{"formula": "AlBN2", "sg": "R3m", "case": "at 3 GPa", "xc": "PET-OMat-S (machine-learned potential)", "V/N [Å³ per atom]": 8.2}
{"formula": "Ge8SiC", "sg": "Imm2", "case": "(001) in-plane biaxial strain of -1.2%", "xc": "PBEsol", "density of electronic states g(E) within roughly 0.2 eV on either side of the Fermi level [states/eV per atom]": 0.104, "energy relative to the unstrained structure [meV/atom]": 2.749, "mean in-plane stress σ_∥ (positive = tensile) [GPa]": -1.852}